Q: What does DFT-r2SCAN give for AuGaSb (P-1)?
A: The formation energy is -0.05 eV/atom.

Q: What does r2SCAN+rVV10 give for Ga$_2$TlKI$_4$ (P2/m)?
A: The electron mass (along [101]) is 0.23 m_e, the electron mass (along b) is 0.27 m_e and the electron mass (along [10−1]) is 0.75 m_e.

Task: estimate the DFT-r2SCAN result for Cr5B3 (I4/mcm).
Answer: nearest neighbours (B–B) 1.81 Å and nearest neighbours (Cr–B) 2.15 Å

Task: estimate the DFT-r2SCAN result for C$_{20}$H$_{17}$ClN$_2$O$_4$ (P1).
Answer: r2SCAN gap without the coupling 3.44 eV

Q: What does r2SCAN+rVV10 give for AuYEuTe$_3$ (Cmcm)?
A: The volume is 29.4 Å³/atom.

Task: estimate the r2SCAN+U result for CoAcSbO$_6$ (C2).
Answer: net magnetic moment 0.00 μB/atom

Task: estimate the DFT-r2SCAN result for LaAg6In6 (Immm).
Answer: field gradient Vzz (La) -2.73 ×10²¹ V/m², field gradient's asymmetry (La) 0.36, quadrupole coupling size (La) 13.6 MHz and highest NQR line (La) 2.87 MHz

Task: estimate the r2SCAN+rVV10 result for CaSO4·2H2O (C2/c).
Answer: gap slope with pressure 125 meV/GPa, calculated gap slope with log volume -5.03 eV, calculated least direct gap slope with log volume -5.03 eV and hydrostatic bulk modulus 40.3 GPa
In experiments on it, the bulk modulus is 40 GPa (gypsum).

Q: What does r2SCAN+U give for Cu$_2$MgP$_2$O$_8$ (P1)?
A: The net magnetic moment is 0.00 μB/atom.

Q: What does r2SCAN+rVV10 give for LaSrRbBr$_6$ (P$\bar{3}$1c)?
A: The band centre from the valence band top (filled shells, Br 4p) is -0.82 eV.

Q: What does DFT-r2SCAN give for CrPt5P (P4/mmm)?
A: The calculated band gap is 0.00 eV.

Q: What does DFT-r2SCAN give for RuRhSr$_2$O$_8$ (P1)?
A: The calculated least direct gap slope with log volume is -1.21 eV, the log moment slope with log volume is 0.23 and the hydrostatic bulk modulus is 57.9 GPa.